First-principles data

Ti$_{2}$Gd$_{6}$B$_{5}$ (R$\bar{3}$m, No. 166) by PBE+U → lattice parameter a 7.328 Å, c-axis length 18.40 Å
Ti$_{3}$WO$_{8}$ (C2/m, No. 12) by r2SCAN → lattice parameter a 9.326 Å, lattice parameter b 5.941 Å, c-axis length 4.656 Å, density 5.864 g/cm³, average nearest-neighbor distance 1.969 Å, lattice parameter β (conventional cell) 90.85 deg
NiCoFe (I4mm, No. 107) by PBEsol → lattice parameter a 2.840 Å, c-axis length 8.070 Å, density 8.853 g/cm³, average nearest-neighbor distance 2.389 Å
orthorhombic CsInVO4 (Imm2) by PBE+U → lattice parameter a 5.976 Å, lattice parameter b 9.562 Å, c-axis length 10.68 Å
ZnSiSb$_{2}$ (P3m1, No. 156) by PBE → lattice parameter a 4.318 Å, c-axis length 7.093 Å, density 4.886 g/cm³, average nearest-neighbor distance 2.617 Å
Ni$_{3}$Mg$_{4}$Ge (R32, No. 155) by PBE → lattice parameter a 7.077 Å, c-axis length 16.70 Å
TlCdAg$_{2}$ (Pmm2, No. 25) by PBE → lattice parameter a 3.281 Å, lattice parameter b 4.861 Å, c-axis length 5.373 Å, density 10.32 g/cm³, average nearest-neighbor distance 3.006 Å
NiKRbO$_{2}$ (C2/c, No. 15) by PBE+U → lattice parameter a 7.242 Å, lattice parameter b 11.26 Å, c-axis length 5.692 Å, lattice parameter β (conventional cell) 123.2 deg
Pb$_{2}$CaSb$_{2}$ (I4/mmm, No. 139), pressurized to 4 GPa by PBEsol → lattice parameter a 4.337 Å, c-axis length 15.45 Å, density 7.975 g/cm³, average nearest-neighbor distance 3.023 Å, Pb-site bond length averaged over the 8 nearest neighbours 3.173 Å
hexagonal InNi$_{2}$, pressurized to 6 GPa by PBE → lattice parameter a 4.258 Å, c-axis length 5.170 Å, density 9.500 g/cm³, average nearest-neighbor distance 2.501 Å [experiment: InNi2 (InNi2 type, P63/mmc) at ambient pressure: a = 4.179, c = 5.131 Å (β form)]
WCo7 (Pmm2), +0.5% biaxial strain in the (100) plane by PBE → lattice parameter a 2.571 Å, lattice parameter b 4.082 Å, c-axis length 8.750 Å, density 10.79 g/cm³, average nearest-neighbor distance 2.479 Å, shortest Co–neighbor distance in the first coordination shell 2.448 Å
hexagonal ReB2 (P63/mmc), at 2 GPa by r2SCAN → lattice parameter a 2.901 Å, c-axis length 7.462 Å, density 12.69 g/cm³, average nearest-neighbor distance 1.955 Å, shortest Re–neighbor distance in the first coordination shell 2.223 Å, maximum first-shell bond length around rhenium 2.254 Å [experiment: ReB2 (P63/mmc) at ambient pressure: density 12.669 g/cm³ (X-ray); ReB2 (hexagonal, P63/mmc) at ambient pressure: a = 2.9, c = 7.478 Å (powder)]
LaYTa2O8 (P2), +1.6% biaxial strain in the (001) plane by PBE → lattice parameter a 5.325 Å, lattice parameter b 5.761 Å, c-axis length 5.366 Å, density 7.285 g/cm³, average nearest-neighbor distance 2.010 Å, shortest Ta–neighbor distance in the first coordination shell 1.892 Å
Zn$_{3}$MnSeTe$_{3}$ (Amm2, No. 38), pressurized to 4 GPa by PBEsol → lattice parameter a 4.172 Å, lattice parameter b 8.209 Å, c-axis length 11.73 Å, density 5.893 g/cm³, average nearest-neighbor distance 2.488 Å, shortest Te–neighbor distance in the first coordination shell 2.546 Å
MoSSe (P$\bar{6}$m2, No. 187), biaxially strained by -0.75% in the (0001) plane by PBE+D3(BJ) → lattice parameter a 3.185 Å, c-axis length 12.42 Å, density 6.299 g/cm³, average nearest-neighbor distance 2.459 Å, shortest S–neighbor distance in the first coordination shell 2.408 Å, maximum first-shell bond length around sulfur 2.408 Å
MgGe$_{2}$ZrO$_{5}$ (P3m1, No. 156), biaxially strained by +0.75% in the (0001) plane by r2SCAN+rVV10 → lattice parameter a 3.230 Å, c-axis length 15.13 Å, density 4.139 g/cm³, average nearest-neighbor distance 2.027 Å, shortest Ge–neighbor distance in the first coordination shell 2.051 Å, maximum first-shell bond length around germanium 2.054 Å